Simulation summary

* K2CaCuCl5 (#36): r²SCAN+rVV10 electron DOS mass mde 0.45 m_e, conduction band effective density of states Nc at room temperature 7.6e+18 cm⁻³, energy difference between the first and second conduction bands 0.28 eV, hole effective mass mh* 3.3 m_e, hole DOS effective mass 7.6 m_e, effective density of states in the valence band at room temperature 5.3e+20 cm⁻³